Calculated properties

crystal  symmetry  system  functional  remark  highest zone-center phonon frequency [cm-1]
CsAuPbTe2  Cmme, orthorhombic  with the lattice vectors of CsAuCdTe2  HSE  without LO-TO splitting  191
dialuminum trisulfide (Al2S3)  Pbcn, orthorhombic  -  HSE  without LO-TO splitting  446
MnAlSn  Pnma, orthorhombic  (001) plane strained biaxially by +1.6%  PET-OMat-S (machine-learned potential)  without LO-TO splitting  356
MgYNS  P4/mmm, tetragonal  -  DFT-LDA  without LO-TO splitting  392
Zr3Pt2PdZn3  P-62m, hexagonal  -  PET-OMAD-S (machine-learned potential)  without LO-TO splitting  218
MgLa2SiO6  R-3  -  PET-OMat-S (machine-learned potential)  without LO-TO splitting  730
Na3HF2  Immm, orthorhombic  uniaxial strain ∥ [001]: +1.6%  GGA-PBEsol  without LO-TO splitting  802
MgCdSi2P4  I-4, tetragonal  (001) plane strained biaxially by +1.2%  HISS  without LO-TO splitting  507